trigonal ZrSn2S6 (P-31m), P-31m ordering, 33% unlike pairs by rev-vdW-DF2 → E − E(P-31m order, 67% unlike pairs) -48.46 meV per atom
Mg4IrCu3 (P4/mmm) by SevenNet-0 (machine-learned potential) (remark: without LO-TO splitting) → highest phonon wavenumber at q = 0 (without LO–TO splitting) 298 cm^-1
tetragonal ZnLuAlTe4 (I-4) by DFT-PBEsol → average volume per atom 33 Å3/atom
monoclinic LaSnO2Br (Cm) by DFT (r2SCAN) → ΔH_f -2.5 eV per atom
trigonal SrSn2Te3 (P-3m1) by DFT (LDA) → compression modulus 47 GPa
Li3NbO8 (I-42m) by DFT-PBEsol → lowest zone-center optical phonon frequency (negative if imaginary) -52.92 cm^-1, orientationally averaged electronic relative permittivity ε_r,∞ 3.188, polarization-averaged long-wavelength refractive index 1.786, refractive index difference n_e − n_o 0.013
monoclinic NbTiW4CN5 (Pm) by MACE-MPA-0 (machine-learned potential) → lowest zone-center optical phonon frequency (negative if imaginary) 96.17 cm^-1
ZrTiO4 (P-421m) by r2SCAN+rVV10 → average volume per atom 12 Å3/atom
trigonal SrHfTeO6 (P312), keeping the SrPtTeO6 lattice by DFT (r2SCAN) → mean NN distance 2.001 angstrom, average Hf-site bond length (6 nearest neighbors) 2.058 angstrom
monoclinic BaLaBS4 (C2/m) by LAK (remark: doubtful: it includes the strain energy of another functional's geometry) → ΔH_f -1.9 eV per atom
ScAlN2 (C2/m), on the lattice of InAlN2 by DFT (r2SCAN) → mean NN distance 2.124 angstrom, average Sc-site bond length (6 nearest neighbors) 2.238 angstrom
rhombohedral VCr2GaO6 (R3) by DFT (r2SCAN) (remark: not the ground state) → average volume per atom 10 Å3/atom